An O atom (bonded to 1 In, 1 Ga and 1 Zn at 1.83 to 2.07 Å) (the lower in coupling of 2 such) in amorphous InGaZnO4 (cooled at 270 K/ps) (defect-free, quenched sample 1) was studied in r2SCAN (remark: such values missed their lab check; a learned potential made the glass), where its ¹⁷O QCC (C_Q) equals -5.73 MHz and its quadrupole asymmetry parameter η equals 0.81.